First-principles data

Crystal; Symmetry; System; Functional; Remark; Result
Ni2PtSi4; R-3m; -; r2SCAN; without LO-TO splitting; highest zone-center phonon frequency 386 cm⁻¹
feldspar-type Ga2SrSi2O8; -; at T = 300 K; r2SCAN; -; "frequency below which heat is carried (50%) 52 cm-1; frequency below which heat is carried (90%) 200 cm-1"
TiTaP3O12; #161; -; HSE06; -; "electronic permittivity 3.10; refractive index 1.76; birefringence 0.035; reflectance below the gap 0.076; electronic polarisability 23.2 Å³ per formula unit"
Ir2SrB2; #70; -; HSE06 + spin-orbit coupling; -; "undoped conductivity over relaxation time (a, 300 K) 85 ×10¹⁸ per Ω m s; undoped conductivity over relaxation time (a, 600 K) 87 ×10¹⁸ per Ω m s; undoped conductivity over relaxation time (a, 900 K) 91 ×10¹⁸ per Ω m s; undoped conductivity over relaxation time (b, 300 K) 140 ×10¹⁸ per Ω m s; undoped conductivity over relaxation time (b, 600 K) 140 ×10¹⁸ per Ω m s; undoped conductivity over relaxation time (b, 900 K) 140 ×10¹⁸ per Ω m s"